{"compound": "AmKSe₂", "space_group": "R-3m", "method": "r2SCAN+rVV10", "Im ε_inter at ħω = 0.5 eV": 3.3, "Im ε_inter at ħω = 0.75 eV": 3.6, "Im ε_inter at ħω = 1 eV": 0.95, "Im ε_inter at ħω = 1.25 eV": 0.64, "Im ε_inter at ħω = 1.5 eV": 0.08, "Im ε_inter at ħω = 2 eV": 2.2}
{"compound": "Sr3Nd2UAs6", "space_group": "C2/m", "method": "r2SCAN+rVV10", "CBM effective mass [m_0]": 16.00}
{"compound": "AlZr₂Si₃", "space_group": "Amm2", "method": "r2SCAN", "Im ε_inter at ħω = 3 eV": 22, "Im ε_inter at ħω = 5 eV": 14}
{"compound": "TiGeO₃", "space_group": "R-3", "method": "r2SCAN+U+rVV10", "mean Bader basin volume V_Bader of Ti [Å^3]": 6.7, "mean Bader basin volume V_Bader of Ge [Å^3]": 20.4, "mean Bader basin volume V_Bader of O [Å^3]": 13.7}
{"compound": "C₁₃H₁₃FN₂O₃", "space_group": "P-1", "method": "r2SCAN+rVV10", "average net Bader charge per C atom [e]": 0.43, "average net Bader charge per H atom [e]": 0.10, "average net Bader charge per O atom [e]": -1.18, "average net Bader charge per N atom [e]": -1.35, "average net Bader charge per F atom [e]": -0.69}
{"compound": "CuCoY₂", "space_group": "Amm2", "method": "r2SCAN", "magnitude of CQ(Cu) [MHz]": 33.8, "highest zero-field quadrupole resonance frequency of the Cu nuclei [MHz]": 17.0}
{"compound": "CrSr₂F₈", "space_group": "C2/m", "method": "r2SCAN+U shifted to the HSE06 gap", "photon energy hν at the 1 per micron onset of direct absorption [eV]": 3.46, "computed onset–gap separation (E_onset − E_gap) [eV]": 0.45, "photon energy hν at the 10 per micron onset of direct absorption [eV]": 4.83, "direct optical absorption coefficient α at λ = 589 nm [per μm]": 0.00, "ideal solar cell efficiency η (thickness L = 0.5 μm, direct absorption) [%]": 1.0}
{"compound": "NiCuTl₂Cl₆", "space_group": "I4/mmm", "method": "HSE06", "size of the largest magnetic moment inside any nickel atomic sphere [Bohr magnetons]": 1.65, "size of the largest magnetic moment inside any copper atomic sphere [Bohr magnetons]": 0.61}